Calculated properties

* TiVCoAl, slab cut parallel to the (110) plane, slab thickness of about 8 Å: DFT (r2SCAN) work function 4.4 eV
* ZrAg4 in I4/m, (110) surface, 13.9 Å film: hybrid DFT (HSE06) work function 4.4 eV
* Pt3Ni2Al in Cmmm, (010) surface, 5.8 Å film: hybrid DFT (HSE06) (remark: doubtful) work function 4.8 eV
* V5MoMn4 in P4/mmm, (110) surface, 8.1 Å film: hybrid DFT (HSE06) work function 4.9 eV
* cubic LaYPdCu(110) in F-43m, no. 216, 5.0 Å thin film: optPBE-vdW work function 2.9 eV
* tetragonal YPd7Si2(100) in I4/mmm, no. 139, 8.0 Å thin film: r2SCAN+D3(BJ) work function 4.4 eV
* trigonal Sr2YS3(10-10) in P-3m1, no. 164, 10.5 Å thin film: r2SCAN+D3(BJ) work function 3.2 eV
* TiMnIrZn, (110) film, about 8 Å thick, with Zr for the outermost Ti: DFT (PBEsol) work function 4.4 eV
* NbGeTe4, 2D form: DFT (r2SCAN) work function 4.5 eV
* Zr6C2N, slab cut parallel to the (101) plane, thickness ≈ 10 Å, indexed as {301} in the underlying tetragonal cell, Ge substituted for the outermost C: HSE12s (remark: doubtful: this k-mesh is coarse for a metal) work function 4.8 eV
* monoclinic HfPdSi(010) in P21/m, no. 11, 7.8 Å thin film: DFT (PBEsol) work function 4.4 eV
* orthorhombic V4NiGa(010) in Cmmm, no. 65, 18.6 Å thin film: DFT (LDA) work function 5.5 eV
* tetragonal HfPd5In4(110) in P4/mmm, no. 123, 7.0 Å thin film: HISS work function 4.5 eV
* GaGe2Bi, slab cut parallel to the (110) plane, ≈8 Å thick, Bi → Sb substitution at the outermost Bi sites: DFT (r2SCAN) work function 4.5 eV
* tetragonal ScCoFeGe2(100) in I-4m2, no. 119, 7.7 Å thin film: hybrid DFT (HSE06) (remark: doubtful) work function 4.4 eV
* hexagonal Hf3O(11-20) in P6322, no. 182, 11.0 Å thin film: DFT (r2SCAN) work function 3.4 eV
* trigonal Au6GeBi2(10-10) in P-3m1, no. 164, 10.1 Å thin film: DFT (r2SCAN) work function 4.6 eV
* orthorhombic MgNiSi(010) in Pnma, no. 62, 9.9 Å thin film: HSE12s work function 4.4 eV
* tetragonal MoPt2Ag(110) in P4/mmm, no. 123, 3.9 Å thin film: DFT (r2SCAN) work function 4.9 eV
* tetragonal AgSn5Sb4(100) in I4/mmm, no. 139, 12.0 Å thin film: BEEF-vdW work function 4.6 eV
* monoclinic Mg2Pd4Sn3(001) in C2/m, no. 12, 9.1 Å thin film: SCAN+rVV10 work function 4.8 eV
* trigonal Pt3CuAl6(11-20) in P3m1, no. 156, 8.4 Å thin film: optB88-vdW work function 4.8 eV
* tetragonal Sc2ZrAl5(100) in I4/mmm, no. 139, 10.2 Å thin film: mBEEF work function 3.9 eV
* MgTeMoO6, substitutional vanadium on the Mo site in a sheet, 1 in every 4 substituted: DFT (r2SCAN) work function 8.1 eV
* tetragonal Y4AsTe3(100) in I4/mmm, no. 139, 6.0 Å thin film: rev-vdW-DF2 work function 3.5 eV
* tetragonal CaScAu4(110) in P4/mmm, no. 123, 10.1 Å thin film: WC work function 3.6 eV
* rhombohedral VCo2Si3(11-20) in R3m, no. 160, 7.5 Å thin film: r2SCAN-L work function 4.7 eV
* tetragonal Hf2MoSi2(100) in P4/mbm, no. 127, 13.2 Å thin film: DFT (PBEsol) work function 4.2 eV
* Sc4Pt2CuZn, slab cut parallel to the (11-20) plane, slab thickness ca. 9 Å, Miller indices {110} in the underlying cubic lattice, Fe substitution at the outermost Cu positions: hybrid DFT (HSE06) work function 3.6 eV
* monoclinic RuFeP4(110) in P2/m, no. 10, 4.9 Å thin film: r2SCAN+rVV10 (remark: doubtful) work function 4.6 eV
* SrZn2As2, slab cut parallel to the (100) plane, thickness t ≈ 8 Å (ordered-cell indices), Sb substitution at the outermost As sites: DFT (PBEsol) work function 3.8 eV
* TaSeTe in P3m1, sheet, 1 layer: r2SCAN+SOC (remark: doubtful) work function 4.7 eV